crystal, space group, case, theory, result
CrRh2Se4 (chromium rhodium selenide), No. 2, "point defect V_Se^0 (4-fold site), supercell size: 28 atoms", r2SCAN, density of states within about 0.4 eV of the Fermi level 0.377 states/eV per atom; spin polarisation near the Fermi level -6.26 %; net spin moment of the cell 0.459 μB; largest spin moment on one atom 3.453 μB
TiWMo2Co12 intermetallic, No. 187, "point defect Re_Mo, site fraction 1/6", OFR2, density of states within about 0.4 eV of the Fermi level 0.923 states/eV per atom